Simulation summary

We ran transition-state theory on rev-vdW-DF2//r2SCAN+rVV10 (no better than guessing on published processes) on the initial uptake of HfCl4 after the inhibitor trimethoxy(propyl)silane (100 Pa; a full layer wherever it stays) on amorphous Si3N4 with 4.3 NH2 and 4.3 NH per nm² versus amorphous SiO2 with 4.1 OH per nm² (precursor at 10 Pa) (remark: this method missed its lab check on sticking probabilities; first steps on ideal surfaces, not a film's selectivity; one patch of a glass that a learned potential made; the slab has a lower form; this approach missed its lab check on selectivity; uptake on Si3N4 may be too high) and found that its log10(R_Si3N4/R_SiO2) for uptake at 150 °C is 0.1, its log10(R_Si3N4/R_SiO2) for uptake at 250 °C is 0.4 and its log10(R_Si3N4/R_SiO2) for uptake at 350 °C is 1.0.